Calculated properties

CH3CO* → CH3* + CO* on Mo(321) was studied in r2SCAN+rVV10//rev-vdW-DF2 (remark: the same calculation in rev-vdW-DF2 missed its lab check), where its activation energy from the adsorbed reactant equals 1.35 eV.
Within r2SCAN+rVV10, the reaction Hf-O + H2O → Hf-OH + H-O of one molecule with one Hf-O bond in non-crystalline Hf2Si2O5N2 (O bound to 3 Hf is displaced from Hf with 6 O and 1 N ligands, at a single representative 2.36 Å bond forming Hf–O–Hf angles of 91° and 124°) (remark: not checked against measurements; a learned potential made the glass; the search is unsure in glasses with a metal) is found to have an energy of the molecular precursor state relative to the gas-phase molecule plus the empty glass of -0.35 eV.